First-principles data

GGA-PBE gives a (001)-oriented surface of magnesium dicarbide (I4/mmm) (11.2 Å film) an EA of 4.53 eV. GGA-PBE gives CoIrSi2 (P21) an E_form of -0.56 eV per atom. r²SCAN predicts that a neutral silicon vacancy (site 4 of 4) in ordered TiSi0.5Ge0.5 (Pm) (32-atom cell, from the pure elements) (remark: doubtful: it includes the strain energy of another functional's geometry) has a formation energy E_f of 1.85 eV. WC gives a (010)-oriented surface of Ge2N2O (Cmc21) (5.8 Å film) an ionization potential (IP) of 6.38 eV. GGA-PBEsol gives a neutral phosphorus antisite on the aluminum site (next to 3 P and 1 Sb) in ordered AlP0.5Sb0.5 (R3m) (28-atom cell, from the pure elements) a formation energy E_f of 2.32 eV. GGA-PBE gives a (001)-oriented surface of β-cobalt metal (10.4 Å film) a mean density of states in a window of roughly ±0.2 eV centred on EF of 1.115 states/eV per atom, a DOS spin polarization near EF of -74.35 % and a max. atomic spin moment ms of 1.828 Bohr magnetons. LDA (VWN) gives C substituting for N (next to 3 Hf and 3 Zr) in HfZrN2 (C2/m) (25% C) a mean density of states in a window of roughly ±0.4 eV centred on EF of 0.282 states/eV per atom. GGA-PBEsol gives the (10-10) surface of C14 TaCo2 (P63/mmc) (4.1 Å film) a mean density of states in a window of roughly ±0.2 eV centred on EF of 1.529 states/eV per atom. GGA-PBEsol gives the (0001) surface of MnCo2 (P-3m1) (11.8 Å film) (remark: doubtful) a vacuum work function of 5.01 eV. GGA-PBE predicts that Ag6Al5InO12 (P-31m) (remark: doubtful: it includes the strain energy of another functional's geometry) has a ΔE_mix vs. P63/mmc AgInO2 and P63/mmc AgAlO2 of 30.20 meV per atom. GGA-PBEsol gives a (111)-oriented surface of yttrium hexaboride (Pm-3m) (11.8 Å film) a mean density of states in a window of roughly ±0.2 eV centred on EF of 0.105 states/eV per atom. GGA-PBE gives the (11-20) surface of ZnInAlS4 (R3m) (7.9 Å film) a surface energy per unit area of 0.31 J/m^2. WC predicts that a (100)-oriented surface of ordered Ge0.5Si0.5O2 (Cmmm) (12.3 Å film) has an EA of 5.64 eV. GGA-PBE predicts that Co substituting for Mn in MnB2 (P6/mmm) (1 in 8) (remark: doubtful: it includes the strain energy of another functional's geometry) has a substitutional energy of 1.45 eV. GGA-PBE gives a (110) film of InP (about 8 Å thick, with Sb for the outermost P) an ionization potential (IP) of 4.28 eV. optB88-vdW predicts that a substitutional nitrogen impurity at the oxygen site in alpha-quartz silicon(IV) oxide (P3121) (5.56% N) has a cell spin magnetic moment of 1 Bohr magnetons and a max. atomic spin moment ms of 0.540 Bohr magnetons.